We ran HSE on monoclinic Mg2Bi3As (C2) and found that its computed band gap is 0.5 eV.
When tetragonal Cd2GeSe4 (I-42m) (+2.4% biaxial strain in the (001) plane, other dimensions held) is calculated with GGA-PBEsol, the computed band gap is 1.2 eV.